First-principles data

DFT (r2SCAN) run on Ca3Au8Bi (space group R3m) finished: Bader volume averaged over Ca sites = 14.0 Å^3, Bader volume averaged over Au sites = 23.2 Å^3, Bader volume averaged over Bi sites = 28.6 Å^3
r2SCAN+U+rVV10 run on CuCsCl3 (space group C2/c, no. 15) finished: cesium electric field gradient (Vzz) = 5.55 ×10²¹ V/m², asymmetry parameter η of the Cs EFG tensor = 0.02, magnitude of CQ(Cs) = 0.460 MHz, max. NQR freq. (Cs) = 0.099 MHz, copper electric field gradient (Vzz) = -16.4 ×10²¹ V/m², asymmetry parameter η of the Cu EFG tensor = 0.30
hybrid DFT (HSE06) run on AmCs2F6 (space group P-3m1, no. 164) finished: calculated band gap Eg = 3.4 eV
DFT (r2SCAN) run on NbTi2C3 (space group Pnma, no. 62) finished: mean atoms-in-molecules (AIM) charge on Ti = 1.78 e, mean atoms-in-molecules (AIM) charge on Nb = 1.92 e, mean atoms-in-molecules (AIM) charge on C = -1.83 e
r2SCAN+U run on ZrCu2TlF8 (space group C2/m, no. 12) finished: magnetic moment per atom = 0.1 Bohr magnetons per atom
DFT (r2SCAN) run on HfThBa2O6 (space group I4/m, no. 87) finished: Bader volume averaged over Ba sites = 23.8 Å^3, Bader volume averaged over Th sites = 17.3 Å^3, Bader volume averaged over Hf sites = 9.9 Å^3, Bader volume averaged over O sites = 14.9 Å^3
DFT (r2SCAN) run on Ba8In3 (space group P-1) finished: ΔEf = -0.4 eV per atom
r2SCAN shifted to the HSE06 gap run on RhHg2F8 (space group P-1, no. 2) finished: calculated E_onset − Eg = 0.04 eV, photon energy at which the direct absorption coefficient reaches 10 μm⁻¹ = 2.40 eV, absorption coefficient at 589 nm from direct transitions = 0.00 per μm, η_max of an ideal 0.5 μm thick solar cell (direct transitions only) = 8.6 %
DFT (r2SCAN) run on AlMn5Ti2B2 (space group P4/mbm, no. 127) finished: Ti 3d PDOS at EF (states/eV/Ti atom) = 0.68, Mn 3d PDOS at EF (states/eV/Mn atom) = 0.65, Al 3p PDOS at EF (states/eV/Al atom) = 0.063, B 2p PDOS at EF (states/eV/B atom) = 0.080
r2SCAN+rVV10 run on C12H7FeNO3S3 (space group P21) finished: C 2p PDOS per atom integrated over occupied states = 2.6, occupied C 2p band center relative to the valence band maximum = -5.97 eV, O 2p PDOS per atom integrated over occupied states = 4.4, occupied O 2p band center relative to the valence band maximum = -7.16 eV, S 3p PDOS per atom integrated over occupied states = 3.9, occupied S 3p band center relative to the valence band maximum = -4.02 eV
r2SCAN+rVV10 run on Cs2Sb (space group Pnma) finished: energy separation between the two highest valence bands = 0.00 eV
r2SCAN+rVV10 run on KNaZrS3 (space group C2/c) finished: calculated band gap Eg = 2.2 eV
DFT (r2SCAN) run on In2SiF6 (space group Fmmm, no. 69) finished: r2SCAN band gap before spin-orbit correction = 2.57 eV
r2SCAN+U+rVV10 run on VTiI6 (space group P-31m, no. 162) finished: Bader volume averaged over Ti sites = 10.4 Å^3, Bader volume averaged over V sites = 12.4 Å^3, Bader volume averaged over I sites = 44.2 Å^3
DFT (r2SCAN) run on Zn2K2O3 (space group C2/m, no. 12) finished: nearest-neighbour Zn–O distance = 1.89 Å, nearest-neighbour K–O distance = 2.63 Å
DFT (r2SCAN) run on Ga2MnZr6 (space group P-62m, no. 189) finished: modulus of elasticity in shear = 41.6 GPa, E = 109 GPa, Poisson's ratio (μ) = 0.31, D_calc = 6.76 g/cc, bulk modulus = 96.4 GPa, universal anisotropy index A^U = 0.84
r2SCAN+rVV10 run on AgReO2F4 (space group P-421m) finished: nearest-neighbour Re–O distance = 1.68 Å, nearest-neighbour Re–F distance = 1.87 Å, nearest-neighbour Ag–F distance = 2.32 Å
DFT (r2SCAN) run on IrRu11Ba20O48 (space group Pm, no. 6) finished: density of states effective mass for electrons = 9.2 mₑ, conduction band effective density of states Nc at 300 K = 7e+20 cm⁻³, CB1–CB2 separation within the CBM spin channel = 0.09 eV, spin splitting between the conduction band edges = 0.06 eV, effective mass of holes = 11 mₑ, effective hole mass for density of states calculations = 5.8 mₑ
hybrid DFT (HSE06) run on TlScS2O8 (space group C2/m, no. 12) finished: calculated band gap Eg = 6.3 eV
DFT (r2SCAN) run on Sn4Ni2La3 (space group C2/m, no. 12) finished: nickel electric field gradient (Vzz) = 0.80 ×10²¹ V/m², asymmetry parameter η of the Ni EFG tensor = 0.96, magnitude of CQ(Ni) = 3.13 MHz, max. NQR freq. (Ni) = 1.79 MHz
DFT (r2SCAN) run on AuPdRhLa (space group Pmmm, no. 47) finished: optical reflectivity R at 450 nm = 49 %, optical reflectivity R at 550 nm = 50 %, optical reflectivity R at 633 nm = 52 %, optical reflectivity R at 650 nm = 51 %
hybrid DFT (HSE06) run on ZrK4Te4 (space group P4_2/nmc, no. 137) finished: calculated band gap Eg = 2.9 eV
DFT (r2SCAN) run on Ag2Hf(BO3)2 (space group C2/m) finished: ΔEf = -2.2 eV per atom
DFT (r2SCAN) run on Zn2Y4S (space group C2/m, no. 12) finished: ΔEf = -0.9 eV per atom
DFT (r2SCAN) run on Ra2CmSbO6 (space group Fm-3m, no. 225) finished: Sb 5p PDOS per atom integrated over occupied states = 1.1, occupied Sb 5p band center relative to the valence band maximum = -4.98 eV, O 2p PDOS per atom integrated over occupied states = 5.1, occupied O 2p band center relative to the valence band maximum = -2.67 eV
DFT (r2SCAN) run on UPd2Ga (space group Pnma) finished: magnitude of CQ(Ga) = 20.5 MHz, max. NQR freq. (Ga) = 10.3 MHz
DFT (r2SCAN) run on TlBH4 (space group F-43m) finished: volume = 13 Å^3/atom
DFT (r2SCAN) run on MoNbSi4 (space group P2, no. 3) finished: modulus of elasticity in shear = 159 GPa, E = 377 GPa, Poisson's ratio (μ) = 0.19, D_calc = 5.99 g/cc, bulk modulus = 199 GPa, universal anisotropy index A^U = 0.03
DFT (r2SCAN) run on Ho2Ni2Al (space group Immm) finished: C11 = 167 GPa, C12 = 68.8 GPa, C13 = 84.3 GPa, C22 = 172 GPa, C23 = 58.1 GPa, C33 = 145 GPa
DFT (r2SCAN) run on Au7Cu3 (space group C2/m, no. 12) finished: electronic DOS at the Fermi energy = 0.27 per eV per atom
hybrid DFT (HSE06) run on Sc4Mn3LaO12 (space group Im-3, no. 204) finished: max. abs. magnetic moment per Mn atom (within atomic spheres) = 3.34 Bohr magnetons
DFT (r2SCAN) run on BaLaAg2 (space group P4/mmm) finished: nearest-neighbour La–Ag distance = 3.23 Å, nearest-neighbour Ba–Ag distance = 3.65 Å